Computed values

wurtzite BeO (space group P63mc), interstitial H, charge -1, atom: Be with 4 O at 1.58 to 1.67 Å, 3.2 Å from the defect by r²SCAN => Bader charge of Be (ground state) 1.72 e, change in the Bader charge of Be (from the perfect crystal) 0.00 e